Computed values

the reaction HCl* → Cl* + H* on Si-terminated tetragonal MoSi2(112) precovered with 4.8 Cl per nm², 1.24 nm² cell / rev-vdW-DF2 (remark: the surface itself rearranges; the layer rearranges into a higher form than its reference, and a lower one may exist) / Cl-H separation at the saddle point for the dissociating bond 1.49 Å / magnitude of the TS imaginary frequency with the slab atoms held fixed 702 1/cm / net Bader charge of the adsorbate at the transition state -0.20 e / zero-point energy correction to the forward activation energy -0.11 eV
HCl* → Cl* + H* on Al/Rh-terminated RhAl(110) / rev-vdW-DF2 / Cl-H separation at the saddle point for the dissociating bond 1.52 Å / magnitude of the TS imaginary frequency with the slab atoms held fixed 177 1/cm / net Bader charge of the adsorbate at the transition state -0.22 e / zero-point energy correction to the forward activation energy -0.05 eV
reaction HCl* + O* → OH* + Cl* on Si-terminated tetragonal WSi2(112) / rev-vdW-DF2 (remark: the surface itself rearranges) / Cl-H separation at the saddle point for the dissociating bond 1.47 Å / forming H-O bond distance at the TS 1.35 Å / magnitude of the TS imaginary frequency with the slab atoms held fixed 238 1/cm / net Bader charge of the adsorbate at the transition state -1.61 e / zero-point energy correction to the forward activation energy -0.03 eV
HCl* ⟶ Cl* + H* at the Si-terminated RhSi(011) surface (MnP structure, lattice constants b < a < c) / rev-vdW-DF2 / Cl-H separation at the saddle point for the dissociating bond 1.41 Å / magnitude of the TS imaginary frequency with the slab atoms held fixed 112 1/cm / net Bader charge of the adsorbate at the transition state -0.12 e / zero-point energy correction to the forward activation energy -0.04 eV